{"compound": "CuNi₂O₄", "space_group": "Fd-3m, cubic", "method": "DFT (r2SCAN)", "net spin moment [μB per atom]": 0.14}
{"compound": "EuI2", "space_group": "Pnma", "method": "r2SCAN+rVV10", "net spin moment [μB per atom]": 2.33}
{"compound": "AgOF", "space_group": "P-1, triclinic", "method": "DFT (r2SCAN)", "net spin moment [μB per atom]": 0.00}
{"compound": "PdP₃O₉", "space_group": "P-1, triclinic", "method": "DFT (r2SCAN)", "net spin moment [μB per atom]": 0.08}